Crystal & Space group & Case & Method & DOS near E$_{F}$ (about ±0.4 eV) [states/eV per atom] & Spin polarization near the Fermi level [%] & net magnetic moment of the simulation cell (spin only) [Bohr magnetons] & Maximum spin magnetic moment on a single atom [Bohr magnetons] \\
\hline
Mo$_{2}$Rh$_{3}$Co$_{3}$ & P$\bar{6}$m2 & neutral Co on the Mo site (site 2 of 2), 24-atom cell & SOGGA & 0.932 & -16.78 & 11.34 & 1.944 \\